DFT results

Formula & Symmetry & Functional & Result \\
\hline
Ge₃LaOs & I4mm & DFT (r2SCAN) & r2SCAN plasma frequency 3.75 eV; line resistivity at 8 nm linewidth and 300 K (square cross-section, r2SCAN) 35.0 μΩ·cm; phonon-limited electrical resistivity at 77 K from the Ziman formula 5.63 μΩ·cm; temperature coefficient of resistivity (TCR) due to electron-phonon scattering at 300 K, calculated with r2SCAN 0.356 % per K; Drude relaxation time at 300 K (r2SCAN) 10.6 fs; maximum-to-minimum directional resistivity ratio from the r²SCAN functional 1.8 \\
B2 InLa & - & DFT (r2SCAN) & r2SCAN plasma frequency 3.17 eV; line resistivity at 8 nm linewidth and 300 K (square cross-section, r2SCAN) 86.7 μΩ·cm; ρph(77 K) from Ziman's formula with r2SCAN 10.61 μΩ·cm; temperature coefficient of resistivity (TCR) due to electron-phonon scattering at 300 K, calculated with r2SCAN 0.34 % per K; Drude relaxation time at 300 K (r2SCAN) 10.6 fs; maximum-to-minimum directional resistivity ratio from the r²SCAN functional 1 \\
As₂CsRh₂ & I4/mmm & DFT (r2SCAN) & r2SCAN plasma frequency 3.27 eV; line resistivity at 8 nm linewidth and 300 K (square cross-section, r2SCAN) 32.3 μΩ·cm; ρph(77 K) from Ziman's formula with r2SCAN 3.72 μΩ·cm; temperature coefficient of resistivity (TCR) due to electron-phonon scattering at 300 K, calculated with r2SCAN 0.36 % per K; Drude relaxation time at 300 K (r2SCAN) 19.8 fs; maximum-to-minimum directional resistivity ratio from the r²SCAN functional 8.68 \\